Compound, Functional, Remark, Result
amorphous In-Ga-Mg oxide (In:Ga:Mg = 1:1:1), HSE06, a learned potential made the glass; not checked against measurements, share of the highest filled state on In 3 %; share of the highest filled state on Ga 1 %; share of the highest filled state on Mg 2 %; share of the highest filled state on O 95 %
amorphous indium silicon oxide with In:Si = 5:1, HSE06, a learned potential made the glass; not checked against measurements, share of the highest filled state on In 5 %; share of the highest filled state on Si 0 %; share of the highest filled state on O 95 %
amorphous In_1Sn_1Zn_1O_x, HSE06, a learned potential made the glass; not checked against measurements, share of the highest filled state on In 2 %; share of the highest filled state on Sn 1 %; share of the highest filled state on Zn 11 %; share of the highest filled state on O 86 %